We ran optB88-vdW on rev-vdW-DF2 geometries on an ordered monolayer of the phosphonic acid C12H11O3P (R-PO(OH)2 → RPO3H* + ½ H2, R = biphenyl-4-yl) on bare Co(0001) surface (3.17 molecules/nm², 1 per cell) (remark: not checked against measurements) and found that its reaction energy per molecule relative to the uncoated surface and gas-phase molecules (negative = favorable) is -2.72 eV.

We ran rev-vdW-DF2 on an ordered monolayer of the phosphonic acid C8H19O3P (R-PO(OH)2 → RPO3H* + H*, R = octyl, H* on a surface anion) on clean hexagonal La2O3(0001) (4.99 molecules/nm², 2 per cell) (remark: not checked against measurements; protons moved, so the layer isn't quite the equation's product; includes a rearrangement of the surface) and found that its reaction energy per molecule relative to the uncoated surface and gas-phase molecules (negative = favorable) is -2.99 eV and its reaction energy per unit area relative to the uncoated surface and gas-phase molecules (negative = favorable) is -14.9 eV/nm².

When an ordered monolayer of the alcohol C4H10O (R-OH → RO* + ½ H2, R = butyl) on bare Mo(110) surface (4.77 molecules/nm², 1 per cell) is calculated with rev-vdW-DF2 (remark: not checked against measurements), the reaction energy per molecule relative to the uncoated surface and gas-phase molecules (negative = favorable) is -1.88 eV, the reaction energy per unit area relative to the uncoated surface and gas-phase molecules (negative = favorable) is -8.9 eV/nm² and the Φ_bare is 4.85 eV.

When an ordered monolayer of the sulfonic acid C8H18O3S (R-SO3H → RSO3* + ½ H2, R = octyl) on bare Pt(111) surface (4.28 molecules/nm², 2 per cell) is calculated with r2SCAN+rVV10 on rev-vdW-DF2 geometries (remark: not checked against measurements; includes a rearrangement of the surface), the reaction energy per molecule relative to the uncoated surface and gas-phase molecules (negative = favorable) is -1.36 eV.

We ran rev-vdW-DF2 on an ordered monolayer of the thiol C18H38S (R-SH → RS* + ½ H2, R = octadecyl) on bare Re(0001) surface (4.36 molecules/nm², 2 per cell) (remark: not checked against measurements) and found that its reaction energy per molecule relative to the uncoated surface and gas-phase molecules (negative = favorable) is -3.56 eV, its reaction energy per unit area relative to the uncoated surface and gas-phase molecules (negative = favorable) is -15.5 eV/nm² and its Φ_bare is 5.27 eV.

We ran r2SCAN+rVV10 on rev-vdW-DF2 geometries on an ordered monolayer of the aminosilane C8H21NSi (O-H* + R-SiMe2(NMe2) → O-SiMe2R* + HNMe2, R = butyl) on hydroxylated rutile SnO2(110), with 4.7 terminal OH and 4.7 bridging OH per nm² (2.33 molecules/nm², 1 per cell) (remark: not checked against measurements; sensitive to the slab's thickness) and found that its reaction energy per molecule relative to the uncoated surface and gas-phase molecules (negative = favorable) is -0.98 eV.

We ran rev-vdW-DF2 on an ordered monolayer of the thiol C6HF5S (R-SH → RS* + ½ H2, R = pentafluorophenyl) on bare Cu(100) surface (2.63 molecules/nm², 1 per cell) (remark: not checked against measurements; without the metal adatoms that real thiolates bind) and found that its reaction energy per molecule relative to the uncoated surface and gas-phase molecules (negative = favorable) is -1.62 eV and its reaction energy per unit area relative to the uncoated surface and gas-phase molecules (negative = favorable) is -4.3 eV/nm².

When an ordered monolayer of the phosphonic acid C11H25O4P (R-PO(OH)2 → RPO3H* + ½ H2, R = 11-hydroxyundecyl) on bare RuAl(110) (3.19 molecules per nm², 2 per cell) is calculated with rev-vdW-DF2 (remark: not checked against measurements; r2SCAN+rVV10's magnetism here may be an artefact), the reaction energy per molecule relative to the uncoated surface and gas-phase molecules (negative = favorable) is -2.89 eV, the reaction energy per unit area relative to the uncoated surface and gas-phase molecules (negative = favorable) is -9.2 eV/nm² and the Φ_bare is 4.97 eV.

When an ordered monolayer of the silanetriol C11H26O3Si (O-H* + R-Si(OH)3 → O-Si(OH)2R* + H2O, R = undecyl) on 4H-SiC(0001), with one OH on each top Si atom (4.07 molecules per nm², 1 per cell) is calculated with rev-vdW-DF2 (remark: not checked against measurements; on the hexagonally stacked one of this polytype's two terraces; the silanes aren't cross-linked), the reaction energy per molecule relative to the uncoated surface and gas-phase molecules (negative = favorable) is -1.26 eV and the reaction energy per unit area relative to the uncoated surface and gas-phase molecules (negative = favorable) is -5.1 eV/nm².

We ran r2SCAN+rVV10 on rev-vdW-DF2 geometries on an ordered monolayer of the thiol C8H18S (R-SH → RS* + H*, R = octyl, H* on a surface anion) on bare tetragonal SrTiO3(001), TiO2-ended (3.3 molecules per nm², 1 per cell) (remark: not checked against measurements) and found that its reaction energy per molecule relative to the uncoated surface and gas-phase molecules (negative = favorable) is -1.74 eV.

We ran r2SCAN+rVV10 on rev-vdW-DF2 geometries on an ordered monolayer of the phosphonic acid C10H6F17O3P (R-PO(OH)2 → RPO3H* + H*, R = 1H,1H,2H,2H-perfluorodecyl, H* on a surface anion) on pristine (1-102) face of the α polymorph of Al2O3 (2.05 molecules/nm², 1 per cell) (remark: not checked against measurements) and found that its reaction energy per molecule relative to the uncoated surface and gas-phase molecules (negative = favorable) is -5.05 eV.

We ran optB88-vdW on rev-vdW-DF2 geometries on an ordered monolayer of the thiol C11H25NS (R-SH → RS* + H*, R = 11-aminoundecyl, H* on a surface anion) on clean anatase TiO2(101) surface (3.45 molecules/nm², 2 per cell) (remark: not checked against measurements; protons moved, so the layer isn't quite the equation's product) and found that its reaction energy per molecule relative to the uncoated surface and gas-phase molecules (negative = favorable) is -2.13 eV.

When an ordered monolayer of the thiol C6H6S (R-SH → RS* + ½ H2, R = phenyl) on bare Ni(111) surface (4.81 molecules/nm², 2 per cell) is calculated with rev-vdW-DF2 (remark: not checked against measurements), the reaction energy per molecule relative to the uncoated surface and gas-phase molecules (negative = favorable) is -1.90 eV, the reaction energy per unit area relative to the uncoated surface and gas-phase molecules (negative = favorable) is -9.1 eV/nm² and the Φ_bare is 5.36 eV.

When an ordered monolayer of the alcohol C8H18O (R-OH → RO* + H*, R = octyl, H* on a surface anion) on bare RuO2(110) (3.4 molecules per nm², 2 per cell) is calculated with optB88-vdW on rev-vdW-DF2 geometries (remark: not checked against measurements; r2SCAN+rVV10's magnetism here may be an artefact; without spin, though the layer may be magnetic), the reaction energy per molecule relative to the uncoated surface and gas-phase molecules (negative = favorable) is -2.57 eV.

When an ordered monolayer of the phosphonic acid C8H19O3P (R-PO(OH)2 → RPO3H* + H*, R = octyl, H* on a surface anion) on bare monoclinic ZrO2(001) (3.73 molecules per nm², 1 per cell) is calculated with optB88-vdW on rev-vdW-DF2 geometries (remark: not checked against measurements; the surface may rebuild to a lower form), the reaction energy per molecule relative to the uncoated surface and gas-phase molecules (negative = favorable) is -4.22 eV.

We ran r2SCAN+rVV10 on rev-vdW-DF2 geometries on an ordered monolayer of the phosphonic acid C8H19O3P (R-PO(OH)2 → RPO3H* + ½ H2, R = octyl) on bare (100)-oriented TiC surface (3.57 molecules/nm², 1 per cell) (remark: not checked against measurements) and found that its reaction energy per molecule relative to the uncoated surface and gas-phase molecules (negative = favorable) is -2.52 eV and its Φ_bare is 4.56 eV.

When an ordered monolayer of the amine C8H19N (R-NH2 → RNH2*, R = octyl) on bare Rh(111) surface (5.36 molecules/nm², 1 per cell) is calculated with r2SCAN+rVV10 on rev-vdW-DF2 geometries (remark: not checked against measurements), the reaction energy per molecule relative to the uncoated surface and gas-phase molecules (negative = favorable) is -1.65 eV and the Φ_bare is 5.25 eV.

We ran r2SCAN+rVV10 on rev-vdW-DF2 geometries on an ordered monolayer of the thiol C6H5F9S (R-SH → RS* + ½ H2, R = 1H,1H,2H,2H-perfluorohexyl) on bare (100)-oriented TiN surface (3.2 molecules/nm², 2 per cell) (remark: not checked against measurements) and found that its reaction energy per molecule relative to the uncoated surface and gas-phase molecules (negative = favorable) is -1.86 eV and its Φ_bare is 2.79 eV.

We ran BEEF-vdW on rev-vdW-DF2 geometries on an ordered monolayer of the thiol C11H24OS (R-SH → RS* + H*, R = 11-hydroxyundecyl, H* on a surface anion) on adsorbate-free wurtzite-structure ZnO(10-10) (4.47 molecules/nm², 3 per cell) (remark: not checked against measurements) and found that its reaction energy per molecule relative to the uncoated surface and gas-phase molecules (negative = favorable) is -2.23 eV.

When an ordered monolayer of the alkyne C6H10 (R-C≡CH → RCC* + ½ H2, R = butyl) on bare Au(111) surface (4.58 molecules/nm², 1 per cell) is calculated with r2SCAN+rVV10 on rev-vdW-DF2 geometries (remark: not checked against measurements; without the herringbone reconstruction), the reaction energy per molecule relative to the uncoated surface and gas-phase molecules (negative = favorable) is -0.14 eV and the Φ_bare is 5.25 eV.

When an ordered monolayer of the carboxylic acid C7HF5O2 (R-COOH → RCOO* + ½ H2, R = pentafluorophenyl) on bare Ir(111) (3.93 molecules per nm², 2 per cell) is calculated with rev-vdW-DF2 (remark: not checked against measurements; a thicker slab probably binds a little more strongly), the reaction energy per molecule relative to the uncoated surface and gas-phase molecules (negative = favorable) is -1.30 eV and the reaction energy per unit area relative to the uncoated surface and gas-phase molecules (negative = favorable) is -5.1 eV/nm².

When an ordered monolayer of the phosphonic acid C12H24F3O3P (R-PO(OH)2 → RPO3H* + ½ H2, R = 12,12,12-trifluorododecyl) on bare (110)-oriented NiAl surface (3.46 molecules/nm², 2 per cell) is calculated with r2SCAN+rVV10 on rev-vdW-DF2 geometries (remark: not checked against measurements), the reaction energy per molecule relative to the uncoated surface and gas-phase molecules (negative = favorable) is -3.27 eV and the Φ_bare is 4.87 eV.

We ran BEEF-vdW on rev-vdW-DF2 geometries on an ordered monolayer of the amine C18H39N (R-NH2 → RNH2*, R = octadecyl) on bare Al(111) surface (4.15 molecules/nm², 2 per cell) (remark: not checked against measurements; a thicker slab binds a little more weakly) and found that its reaction energy per molecule relative to the uncoated surface and gas-phase molecules (negative = favorable) is -1.60 eV.

When an ordered monolayer of the carboxylic acid C19H38O2 (R-COOH → RCOO* + H*, R = octadecyl, H* on a surface anion) on bare rutile GeO2(110) (3.74 molecules per nm², 2 per cell) is calculated with BEEF-vdW on rev-vdW-DF2 geometries (remark: not checked against measurements; sensitive to the slab's thickness), the reaction energy per molecule relative to the uncoated surface and gas-phase molecules (negative = favorable) is -2.75 eV.